Computed values

1. cubic BaNi2F6 [Fm-3m]: r²SCAN+U volumetric mass density 4.77 g/cm3
2. cubic Rb2NaMoF6 [Fm-3m]: PBEsol volumetric mass density 4.22 g/cm3 [observed: density 4.13 g/cm³ (elpasolite, powder)]
3. hexagonal MnNi3 [P63/mmc]: r²SCAN volumetric mass density 8.59 g/cm3, formation energy with respect to competing phases 19 meV per atom, cohesive energy E_c 4.48 eV/atom, density of states at the Fermi energy 0.50 per eV per atom
4. rhombohedral PbGeO3 [R-3]: PBE volumetric mass density 6.05 g/cm3, formation energy with respect to competing phases 20 meV per atom, cohesive energy E_c 4.68 eV/atom [observed: PbGeO3 (phase not stated): density 6.54 g/cm³ (single crystal)]
5. rhombohedral Tl2AgGaF6 [R-3]: r²SCAN volumetric mass density 7.33 g/cm3, formation energy with respect to competing phases -23 meV per atom, cohesive energy E_c 3.75 eV/atom
6. orthorhombic NbVB4 [Immm], spin polarization neglected: r²SCAN volumetric mass density 6.04 g/cm3, cohesive energy E_c 6.71 eV/atom, density of states at the Fermi energy 0.416 per eV per atom
7. rhombohedral Ba2ZrTeO6 [R-3]: r²SCAN volumetric mass density 6.35 g/cm3, formation energy with respect to competing phases 147 meV per atom, cohesive energy E_c 5.61 eV/atom
8. triclinic Ca2TiReO6 [P-1]: r²SCAN volumetric mass density 5.55 g/cm3, formation energy with respect to competing phases 95 meV per atom, cohesive energy E_c 6.14 eV/atom
9. Bi2Ru2O7 pyrochlore: r²SCAN volumetric mass density 8.82 g/cm3, formation energy with respect to competing phases 8 meV per atom, cohesive energy E_c 4.59 eV/atom, density of states at the Fermi energy 0.24 per eV per atom
10. rhombohedral NH4I3 [R3m]: r²SCAN+D4 volumetric mass density 3.87 g/cm3, formation energy with respect to competing phases 32 meV per atom [observed: NH4I3 (Pnma): density 3.75 g/cm³]
11. monoclinic La2VReO6 [P21/c]: r²SCAN volumetric mass density 8.04 g/cm3, cohesive energy E_c 6.59 eV/atom
12. tetragonal NaFeP [P4/nmm]: r²SCAN+rVV10 volumetric mass density 3.62 g/cm3, formation energy with respect to competing phases -44 meV per atom, cohesive energy E_c 3.67 eV/atom
13. orthorhombic TlCuHfSe3 [Cmcm]: PBE volumetric mass density 7.74 g/cm3, formation energy with respect to competing phases -8 meV per atom, cohesive energy E_c 4.15 eV/atom
14. RbGaH2 [Pnma]: PBE volumetric mass density 3.16 g/cm3, formation energy with respect to competing phases -34 meV per atom, cohesive energy E_c 2.20 eV/atom
15. Sr2CrIrO6 [I4/m]: r²SCAN volumetric mass density 7.24 g/cm3, formation energy with respect to competing phases 32 meV per atom, cohesive energy E_c 5.39 eV/atom, density of states at the Fermi energy 0.18 per eV per atom
16. monoclinic RbAuBr4 [P21/c]: r²SCAN+rVV10 volumetric mass density 5.11 g/cm3, formation energy with respect to competing phases -26 meV per atom, cohesive energy E_c 2.62 eV/atom [observed: RbAuBr4 (phase not stated): density 4.92 g/cm³ (pycnometry)]
17. TlAgTe2 [I-42d]: r²SCAN+rVV10 volumetric mass density 6.82 g/cm3, formation energy with respect to competing phases 70 meV per atom, cohesive energy E_c 2.75 eV/atom, density of states at the Fermi energy 0.01 per eV per atom
18. cubic MnPtSb [F-43m]: r²SCAN volumetric mass density 10.30 g/cm3, formation energy with respect to competing phases -40 meV per atom, cohesive energy E_c 4.43 eV/atom, density of states at the Fermi energy 0.30 per eV per atom [observed: density 10.38 g/cm³ (C1b, slowly cooled from 850 C, ordered)]
19. orthorhombic TaNiB [Pnma]: PBE volumetric mass density 12.55 g/cm3, formation energy with respect to competing phases -21 meV per atom, cohesive energy E_c 7.01 eV/atom, density of states at the Fermi energy 0.10 per eV per atom
20. Cu3Si [I4/mmm]: r²SCAN volumetric mass density 7.83 g/cm3, formation energy with respect to competing phases 33 meV per atom, cohesive energy E_c 4.13 eV/atom, density of states at the Fermi energy 0.23 per eV per atom
21. P3O5F3 [Cm]: r²SCAN+D4 volumetric mass density 2.23 g/cm3, formation energy with respect to competing phases 53 meV per atom
22. rhombohedral Li4LaNi2N3 [R-3m]: r²SCAN volumetric mass density 4.40 g/cm3, formation energy with respect to competing phases 17 meV per atom, cohesive energy E_c 4.00 eV/atom
23. rhombohedral KGdO2 [R-3m]: r²SCAN+rVV10 volumetric mass density 5.78 g/cm3, formation energy with respect to competing phases -159 meV per atom, cohesive energy E_c 5.70 eV/atom [observed: density 5.73 g/cm³ (α-NaFeO2 type, X-ray density)]
24. orthorhombic Eu2Si [Pnma]: PBE volumetric mass density 6.35 g/cm3, formation energy with respect to competing phases -1 meV per atom, cohesive energy E_c 3.29 eV/atom, density of states at the Fermi energy 0.46 per eV per atom
25. BaNiC2 [Amm2]: r²SCAN volumetric mass density 5.80 g/cm3, cohesive energy E_c 5.58 eV/atom
26. Ba2CuO3Br [C2/m]: r²SCAN+rVV10 volumetric mass density 5.14 g/cm3, cohesive energy E_c 4.68 eV/atom, density of states at the Fermi energy 0.31 per eV per atom
27. monoclinic Li10Be2O7 [C2]: PBE volumetric mass density 2.10 g/cm3, formation energy with respect to competing phases 61 meV per atom, cohesive energy E_c 4.36 eV/atom
28. monoclinic (NS2F4)(AsF6) [P21]: r²SCAN+D4 volumetric mass density 2.69 g/cm3, formation energy with respect to competing phases 61 meV per atom
29. hexagonal V2OsBe3 [P63/mmc]: r²SCAN volumetric mass density 7.98 g/cm3, formation energy with respect to competing phases 225 meV per atom, cohesive energy E_c 5.04 eV/atom, density of states at the Fermi energy 0.72 per eV per atom
30. monoclinic K4CrAgAs3 [P21/m]: r²SCAN+rVV10 volumetric mass density 3.45 g/cm3, formation energy with respect to competing phases 32 meV per atom, cohesive energy E_c 2.66 eV/atom
31. Cr5TeI8 [C2/m]: r²SCAN volumetric mass density 4.83 g/cm3, formation energy with respect to competing phases 42 meV per atom, cohesive energy E_c 2.67 eV/atom
32. Mg2SnS4 [Pmn21]: r²SCAN volumetric mass density 2.76 g/cm3, cohesive energy E_c 3.75 eV/atom [observed: Mg2SnS4 (orthorhombic, Pnma): density 3.237 g/cm³ (single crystal, calculated from X-ray cell)]